{"formula": "Ru(0001), with a quarter layer of O in hcp hollows (2×2)", "case": "surface Ru atom (bonded to H, O and 9 Ru, and to C of the adsorbate; 1.0 Å below the adsorbate-free surface's top heavy atom) beside the adsorbed product of the step Pt(MeCp)Me3 → C9H15Pt* + H* (Pt(MeCp)Me3 dissociates at a C-H bond of the ring's methyl), coverage 0.99 per nm²", "xc": "r2SCAN ΔSCF on r2SCAN+rVV10 geometries", "remark": "its lab check passed, but had no case like this; the product may have lower forms", "Ru 3d5/2 BE (vs. EF, one-point calibration to experiment) [eV]": 280.11, "binding energy offset of the ruthenium 3d5/2 photoemission peak from the substrate's own peak [eV]": 0.12, "initial-state Ru 3d5/2 chemical shift referenced to the substrate signal [eV]": 0.15, "final-state component of the Ru 3d5/2 CLS (referenced to the substrate line) [eV]": -0.03}
{"formula": "bare RuAl(110)", "case": "surface Ru atom (bonded to 6 Al and 4 Ru, and to Cl of the adsorbate; 0.1 Å above the adsorbate-free surface's top heavy atom; one of 2 alike) beside intact adsorbed SiHCl3, coverage 1.00 per nm²", "xc": "RPBE ΔSCF on r2SCAN+rVV10 geometries", "remark": "its lab check passed, but had no case like this; its calibration, in a metal, may not carry over; at best metastable, as a reacted form is lower", "Ru 3d5/2 BE (vs. EF, one-point calibration to experiment) [eV]": 278.71}